DFT results

Compound; Space group; Case; Method; Remark; Surface energy [J/m²]; observed
Li2ZrF6 (lithium hexafluorozirconate); P-31m, No. 162; (10-10) slab, 8.6 Å film; LAK; doubtful: it includes the strain energy of another functional's geometry; 0.45; -
PtPdSi2; Pmn21; (100) surface, 5.3 Å film; DFT-PBEsol; -; 1.64; -
rhombohedral Bi; R-3m; (0001) surface, 11.6 Å film; WC; doubtful: it includes the strain energy of another functional's geometry; 0.29; Bi (phase not stated): mean surface energy = 0.55 J/m² (523 K)
Pb2SSe; C2/m, No. 12; (0 1 0) slab, 8.4 Å film; PET-OMAD-S (machine-learned potential); -; 0.34; -
wurtzite GaSb; P63mc; (10-10) surface, 7.5 Å film; DFT (LDA); doubtful: it includes the strain energy of another functional's geometry; 0.56; -
PtSn4; Ccce; (001) surface, 12.7 Å film; WC; doubtful: it includes the strain energy of another functional's geometry; 0.80; -
Zn5S3SeTe; Imm2, No. 44; (1 0 0) slab, 8.0 Å film; PBEsol+D3(BJ); doubtful: it includes the strain energy of another functional's geometry; 0.73; -
aragonite-type strontium carbonate; -; (0 0 1) slab, 17.0 Å film; MACE-MPA-0 (machine-learned potential); -; 0.75; -